VCoSi (1 0 0) (Pnma), 5.9 Å thick film / PBEsol / mean nearest-neighbor separation: 2.288 Å / slab thickness between the outermost nuclei: 5.662 Å / shortest interatomic contact: 2.213 Å
TiAs (11-20) (P6₃/mmc), 3.7 Å thick film / PBE / mean nearest-neighbor separation: 2.509 Å / slab thickness between the outermost nuclei: 2.452 Å / shortest interatomic contact: 2.509 Å
CrB-type VB (Cmcm), (001) surface, 10.4 Å film / PBE / mean nearest-neighbor separation: 1.979 Å / slab thickness between the outermost nuclei: 8.791 Å / shortest interatomic contact: 1.738 Å
Zr₂Ag (0 0 1) (I4/mmm), 17.9 Å thick film / PBEsol / mean nearest-neighbor separation: 2.965 Å / slab thickness between the outermost nuclei: 15.61 Å / shortest interatomic contact: 2.946 Å
ordered Mg₀.₅Zn₀.₅F₂ (1 0 0) (P-42₁m), 4.7 Å thick film / PBE / mean nearest-neighbor separation: 1.953 Å / slab thickness between the outermost nuclei: 4.354 Å / shortest interatomic contact: 1.933 Å
Ti₄CN₃ (11-20) (R-3m), 7.5 Å thick film / r2SCAN / mean nearest-neighbor separation: 2.031 Å / slab thickness between the outermost nuclei: 6.112 Å / shortest interatomic contact: 1.975 Å
V₃Ga (0 1 0) (Cmmm), 8.3 Å thick film / PBE / mean nearest-neighbor separation: 2.536 Å / slab thickness between the outermost nuclei: 6.652 Å / shortest interatomic contact: 2.459 Å
NbWMoSi6 (Fmm2), (100) surface, 4.6 Å film / PBEsol / mean nearest-neighbor separation: 2.515 Å / slab thickness between the outermost nuclei: 2.677 Å / shortest interatomic contact: 2.475 Å
InGa₂As₃ (1 0 0) (I-4m2), 8.3 Å thick film / PBE / mean nearest-neighbor separation: 2.517 Å / slab thickness between the outermost nuclei: 6.888 Å / shortest interatomic contact: 2.466 Å
B₂NP (11-20) (R3m), 4.4 Å thick film / PBE / mean nearest-neighbor separation: 1.617 Å / slab thickness between the outermost nuclei: 3.624 Å / shortest interatomic contact: 1.448 Å
TaCu (11-20) (R-3m), 8.3 Å thick film / PBEsol / mean nearest-neighbor separation: 2.586 Å / slab thickness between the outermost nuclei: 6.692 Å / shortest interatomic contact: 2.550 Å
K₄OI₂ (1 0 0) (I4/mmm), 10.7 Å thick film / PBE / mean nearest-neighbor separation: 2.894 Å / slab thickness between the outermost nuclei: 8.348 Å / shortest interatomic contact: 2.545 Å
Cd₂AsI (P3m1), 2D slab, number of layers: 3 / PBE+D3(BJ) / mean nearest-neighbor separation: 2.687 Å / thickness between the outermost atoms: 19.32 Å / average layer-to-layer distance: 7.585 Å
ReSb₄ (0 1 0) (P-1), 6.5 Å thick film / PBEsol / mean nearest-neighbor separation: 2.609 Å / slab thickness between the outermost nuclei: 4.860 Å / shortest interatomic contact: 2.252 Å
InGaAsSb (P3m1), (11-20) surface, 4.3 Å film / PBEsol / mean nearest-neighbor separation: 2.511 Å / slab thickness between the outermost nuclei: 3.159 Å / shortest interatomic contact: 2.406 Å
Mg₂ZnO₃ (10-10) (P-3m1), 7.8 Å thick film / PBEsol / mean nearest-neighbor separation: 1.960 Å / slab thickness between the outermost nuclei: 6.888 Å / shortest interatomic contact: 1.876 Å
Pt₂Ni₃ (1 0 0) (C2/m), 3.7 Å thick film / PBE / mean nearest-neighbor separation: 2.532 Å / slab thickness between the outermost nuclei: 2.760 Å / shortest interatomic contact: 2.520 Å
BaPb (1 0 0) (Cmcm), 5.3 Å thick film / PBEsol / mean nearest-neighbor separation: 3.228 Å / slab thickness between the outermost nuclei: 3.474 Å / shortest interatomic contact: 3.036 Å
rock-salt LaP (Fm-3m), (110) surface, 12.7 Å film / PBEsol / mean nearest-neighbor separation: 2.881 Å / slab thickness between the outermost nuclei: 10.33 Å / shortest interatomic contact: 2.837 Å
In₂AlP₂Sb (11-20) (P-3m1), 5.7 Å thick film / r2SCAN / mean nearest-neighbor separation: 2.604 Å / slab thickness between the outermost nuclei: 4.250 Å / shortest interatomic contact: 2.413 Å
Ag2Cu3Cl4Br (R3m), (11-20) surface, 7.9 Å film / PBE / mean nearest-neighbor separation: 2.343 Å / slab thickness between the outermost nuclei: 7.651 Å / shortest interatomic contact: 2.128 Å
NiAl2 (Immm), (001) surface, 16.0 Å film / PBE / mean nearest-neighbor separation: 2.558 Å / slab thickness between the outermost nuclei: 14.76 Å / shortest interatomic contact: 2.539 Å
PbSn₂O₃ (P2₁/m), 2D slab, number of layers: 2 / PBE+D3(BJ) / mean nearest-neighbor separation: 2.221 Å / thickness between the outermost atoms: 7.448 Å / average layer-to-layer distance: 4.924 Å
ordered In₀.₅Ga₀.₅Se (R3m), 2D slab, number of layers: 3 / PBE+D3(BJ) / mean nearest-neighbor separation: 2.572 Å / thickness between the outermost atoms: 21.41 Å / average layer-to-layer distance: 8.140 Å
ScRu, (110) film, about 9 Å thick, with Nb for the outermost Sc / PBE / mean nearest-neighbor separation: 2.653 Å / thickness between the outermost atoms: 6.614 Å / nearest-neighbor distance between a substituted site and the rest of the film: 2.599 Å
Cd₂ZnTe₃ (0 1 0) (Imm2), 13.5 Å thick film / PBEsol / mean nearest-neighbor separation: 2.683 Å / slab thickness between the outermost nuclei: 11.50 Å / shortest interatomic contact: 2.605 Å
TiTa2NbC4 (R3m), (11-20) surface, 4.7 Å film / PBE / mean nearest-neighbor separation: 2.153 Å / slab thickness between the outermost nuclei: 3.236 Å / shortest interatomic contact: 2.091 Å
CuO (P42/mmc), (101) surface, 7.7 Å film / PBE / mean nearest-neighbor separation: 1.880 Å / slab thickness between the outermost nuclei: 6.196 Å / shortest interatomic contact: 1.843 Å
MoSiC2 (P3m1), (11-20) surface, 4.6 Å film / r2SCAN / mean nearest-neighbor separation: 1.860 Å / slab thickness between the outermost nuclei: 3.306 Å / shortest interatomic contact: 1.801 Å
HfTaS₂Te₂ (P2/m), 2D slab, number of layers: 2 / PBE+D3(BJ) / mean nearest-neighbor separation: 2.600 Å / thickness between the outermost atoms: 10.34 Å / average layer-to-layer distance: 6.423 Å
In3P2Sb (I-4m2), (100) surface, 10.8 Å film / PBEsol / mean nearest-neighbor separation: 2.585 Å / slab thickness between the outermost nuclei: 9.569 Å / shortest interatomic contact: 2.518 Å
Fe2Co4Ni (C2/m), (100) surface, 5.0 Å film / PBEsol / mean nearest-neighbor separation: 2.386 Å / slab thickness between the outermost nuclei: 4.071 Å / shortest interatomic contact: 2.372 Å